First-principles data

r²SCAN+rVV10 gives Ti2SSeTe2 [P3m1] (-1.2% biaxial strain in the (0001) plane) an a-axis length of 3.573 Å, a cell length c of 12.94 Å, a theoretical density of 5.364 g/cc, an average nearest-neighbor distance of 2.566 Å, a minimum distance from S to its nearest neighbors of 2.399 Å and a longest S bond length in the first coordination shell of 2.399 Å.
LAK predicts that Mg5S3Te2 [I-4m2] (remark: doubtful: it includes the strain energy of another functional's geometry) has a ΔEf of -1.36 eV/atom.
DFT (LDA) predicts that Al2InPAs2 [P3m1] has a cell volume per atom of 23.1 Å³ per atom.
DFT (LDA) gives PdRbH3 [P6_3/mmc] a cell volume per atom of 15.0 Å³ per atom.
MACE-MPA-0 (machine-learned potential) gives Ag4Y6CeLa [I4/mmm] a shear sound speed (polycrystalline) of 1.986 km/s and a Debye temperature ΘD from the average sound velocity of 218.3 K.
DFT (LDA) predicts that Rh3Zn2Sb [P-3m1] (+1% uniaxial strain along [11-20]) has a DOS within ~0.2 eV of EF of 0.570 states/eV per atom.
DFT-r2SCAN predicts that Co3Ag3SeS5 [Cm] (remark: doubtful: the cell and its end members may not have kept one structure) has a mixing energy relative to AgCoS2 and AgCoSe2 in the R-3m structure of 6.558 meV per atom.
GW (G₀W₀@PBEsol) predicts that Nb2Ba2O7 [C2/m] has a calculated bandgap of 5.75 eV.
DFT-HSE06 predicts that Ca4BiTe2Br [I4/mmm] (at 0.5 GPa) has a calculated smallest valence-to-conduction band gap at the same k-point of 1.770 eV.
PET-OMat-S (machine-learned potential) predicts that zinc-blende AlP [F-43m] (+4.5% shear strain between [110] and [001]) has a strain energy of 8.003 meV per atom and a shear stress σs of 2.733 GPa.
DFT-r2SCAN gives Li5PS [P4/mmm] (+1.6% uniaxial strain along [001]) a cell volume per atom of 14.3 Å³ per atom.
MACE-MPA-0 (machine-learned potential) gives NbTiLa2Ge2 [P-4m2] (+2% biaxial strain in the (001) plane) a minimum optical phonon frequency ω_min at the Γ point (imaginary modes negative) of 61.16 1/cm.
MS-B86bl predicts that Hf6C2O [P-31m] has a ΔEf of -0.99 eV/atom.
DFT-PBEsol predicts that YAlN2 [P2/m] has a theoretical density of 5.180 g/cc, an average nearest-neighbor distance of 2.159 Å, an a-axis length of 5.564 Å, a unit-cell edge length b of 3.184 Å, a cell length c of 7.813 Å and an angle β between the conventional lattice vectors a and c of 90.80 °.
DFT-PBEsol predicts that Sn2Au2LaBa [P-3m1] (+1% uniaxial strain along [0001]) has a cell volume per atom of 27.8 Å³ per atom.
DFT-PBEsol predicts that GaCoBa2 [R3m] (+1% uniaxial strain along [11-20], other dimensions held) (remark: doubtful) has a mean Fermi velocity ⟨vF⟩ of 2.053 10⁵ m/s.
DFT-HSE06 predicts that ZrTaSi [Fmmm] has a calculated bandgap of 0.00 eV.
MACE-MPA-0 (machine-learned potential) predicts that Ga3SbN3As [P3m1] has an elastic constant C44 of 7.86 GPa and a Poisson's ratio (Voigt–Reuss–Hill average) of 0.335.
DFT-r2SCAN predicts that Sc2MgGeO6 [P-3m1] (remark: doubtful: the gap is so narrow that the bands may be crossed or inverted) has a calculated smallest valence-to-conduction band gap at the same k-point of 0.100 eV.
DD-r²SCANH gives TlHF2 [R-3m] (-0.5% uniaxial strain along [0001]) a calculated bandgap of 6.81 eV.
DFT-PBEsol predicts that Al2GaB2P5 [Cm] (+1.5% uniaxial strain along [010]) has a strain energy of 1.957 meV per atom and an applied uniaxial stress (σ > 0 for tension) of 2.519 GPa.
DFT-r2SCAN predicts that K3NbO4 [I4/mmm] has a minimum optical phonon frequency ω_min at the Γ point (imaginary modes negative) of -512.2 1/cm.
DFT-HSE06 gives β-ZrBaF6 a calculated bandgap of 8.73 eV.
AM05 predicts that Cu5Mo [Cmmm] (on the lattice of MoNi5) has a DOS within ~0.2 eV of EF of 0.940 states/eV per atom.
MACE-MPA-0 (machine-learned potential) predicts that AlGa3P2Sb2 [P3m1] has a minimum optical phonon frequency ω_min at the Γ point (imaginary modes negative) of 38.20 1/cm.
B3PW91 predicts that CdMgSe2 [Pmn2_1] has a calculated bandgap of 2.26 eV.
DFT-PBEsol predicts that ZnSrO2 [R-3m] (+2% biaxial strain in the (10-10) plane, other dimensions held) has a minimum optical phonon frequency ω_min at the Γ point (imaginary modes negative) of 111.8 1/cm, an average ε∞ of 3.397 and a direction-averaged n(0) of 1.843.
DFT-HSE06 gives Zn2AlSrSi2 [P-3m1] a DOS within ~0.2 eV of EF of 0.265 states/eV per atom.
DFT-PBEsol predicts that GaCsS2 [C2] (on the lattice of CsGaSe2) (remark: without LO-TO splitting) has a highest optical phonon frequency at Γ of 372 1/cm.
DFT-PBEsol gives RbLi2PS4 [I-42m] a cell volume per atom of 21.9 Å³ per atom.
DFT-PBEsol gives AlIn5P6 [P3m1] (remark: doubtful: two programs disagree under PBEsol) a ΔEf of -0.25 eV/atom.
DD-RSH-CAM predicts that MgY4Se7 [Cm] has a calculated smallest valence-to-conduction band gap at the same k-point of 2.221 eV.